DFT results

Crystal & Space group & Method & Result \\
\hline
pyrite-type silicon diphosphide & - & rev-vdW-DF2 & shortest P-P interatomic distance 2.173 Å; shortest P-Si interatomic distance 2.413 Å \\
zinc tetraphosphide & P4$_1$2$_1$2 & rev-vdW-DF2 & shortest P-P interatomic distance 2.199 Å; shortest P-Zn interatomic distance 2.528 Å \\